At the HSE06 on r2SCAN geometries level, a Ga atom (bonded to 5 O; 3.96 Å from the defect) at an O vacancy holding one H (charge +1; as H on metal; the missing O was bonded to 2 In, 1 Ga and 1 Zn; nearest metals Ga at 1.7 Å, In at 2.4 Å, Zn at 2.6 Å, In at 2.8 Å and Zn at 3.2 Å) in InGaZnO4 in the amorphous phase (remark: such values missed their lab check; a learned potential made the glass) shows a quadrupole interaction constant C_Q of the ⁷¹Ga nucleus of -7.0 MHz.